According to B3LYP, Au_Ta in nickel tantalate in No. 136 (1 in every 8 substituted) has a calculated maximum bandgap in the neighbourhood of the Fermi energy of 2.631 eV, a calculated ε(lowest unoccupied) − ε(highest occupied) of 2.631 eV, a cell spin magnetic moment of 8 Bohr magnetons and a largest local magnetic moment (spin contribution) of 1.725 Bohr magnetons.
At the HSE level, the (001) surface of TlCl in Fm-3m (9.5 Å film) shows a calculated band gap of 3.71 eV. As measured, bulk TlCl (Pm-3m) has a band gap of 3.22 eV (indirect).
At the BEEF-vdW level, Nb4Ti4Zn(100) surface in No. 139 (slab thickness = 14.0 Å) (remark: doubtful: it includes the strain energy of another functional's geometry) shows a surface formation energy of 2.16 J m⁻².
At the WC level, the (100) surface of Y2Pt2In in P4/mbm (15.4 Å film) (remark: doubtful: it includes the strain energy of another functional's geometry) shows a surface formation energy of 1.64 J m⁻².
At the GGA-PBEsol level, Fe2Si2Zr(100) surface in No. 139 (slab thickness = 3.8 Å) shows an E_vac − E_F of 4.63 eV.
At the BEEF-vdW level, a neutral Kr interstitial in Ca6InO8 in Fm-3m (30-atom cell) shows a near-Fermi-level density of states (DOS, window half-width ≈ 0.4 eV) of 0.349 states/eV per atom.
According to r²SCAN, Mg2TiZr(110) surface in No. 99 (slab thickness = 8.4 Å) has a near-Fermi-level density of states (DOS, window half-width ≈ 0.2 eV) of 1.018 states/eV per atom.
At the GGA-PBEsol level, La2Ag4ZnAl3 in C222 shows a length of lattice vector a of 6.276 Å, a length of lattice vector b of 6.277 Å and a cell parameter along the c axis of 10.50 Å.
At the GGA-PBEsol level, Co5Cr(010) surface in No. 38 (slab thickness = 3.7 Å) (remark: doubtful) shows a surface formation energy of 3.17 J m⁻².
According to PBEsol+DMFT, MoS12WY5 in No. 5 has a max. long-lived d moment (PM state) of 0.807 Bohr magnetons, an instantaneous d-shell moment (maximum over sites) of 1.817 Bohr magnetons and a quasi-particle mass in units of the bare band mass of 1.560.
At the GGA-PBEsol level, AlB2-type NbB2 in P6/mmm shows a near-Fermi-level density of states (DOS, window half-width ≈ 0.4 eV) of 0.335 states/eV per atom.
At the PET-OMat-S (machine-learned potential) level, C6Hf2Ta6V in No. 71 shows a speed of sound (shear waves, polycrystal) of 2.958 km s⁻¹ and a Debye temperature (elastic) of 414.2 K.
According to MACE-MPA-0 (machine-learned potential), a neutral N vacancy (site 4 of 5) in In4Ga2N5As in P1 (24-atom cell, from the pure elements) has a formation energy of 0.47 eV.
At the HSE level, neutral Vac_Cr (next to 8 Cr) in Cr3V in No. 123 (32-atom host supercell) shows a near-Fermi-level density of states (DOS, window half-width ≈ 0.4 eV) of 0.525 states/eV per atom.
At the PET-OMat-S (machine-learned potential) level, Ge_Ga (5-fold site) in CuGa2PtSr in No. 67 (1 in every 12 substituted) shows an energy of substitution of -0.13 eV.
At the r²SCAN level, a neutral Bi vacancy in NaSc2BiO6 in R3 (40-atom cell, from the pure elements) shows a formation energy of 9.74 eV.
At the PET-OMat-S+D3(BJ) (machine-learned potential) level, P_S (site 3 of 3) in Ag2GeS3SeSr in No. 1 (1 in every 12 substituted) shows an energy of substitution of 1.50 eV.
According to r2SCAN+rVV10, Hf2Se6V in No. 162 has a ΔH_f of -1.27 eV atom⁻¹.
According to GGA-PBEsol, Ni_Ag in B11 AgTi in No. 129 (Ni doping level: 6.25%) has a near-Fermi-level density of states (DOS, window half-width ≈ 0.4 eV) of 0.585 states/eV per atom.
At the r²SCAN level, Si substituting for As in Ca3AsP2 in P-62m (1 in 6) shows an energy of substitution of 2.10 eV.
According to GGA-PBEsol, CoGaGe(100) surface in No. 129 (slab thickness = 9.8 Å) has an average distance from each atom to its closest neighbor of 2.360 Å, a z_max − z_min of the slab's atomic positions of 8.304 Å and a minimum atomic pair distance r_min of 2.277 Å.
At the GGA-PBEsol level, scandium antimonide(11-20) surface in No. 194 (slab thickness = 10.2 Å) shows a surface formation energy of 1.18 J m⁻².
According to GGA-PBEsol, a 2D slab of Pt3S2Se6V has an E_vac − E_F of 4.92 eV.
According to r²SCAN, Co2CuNi(11-20) surface in No. 160 (slab thickness = 7.4 Å) has an E_vac − E_F of 4.40 eV.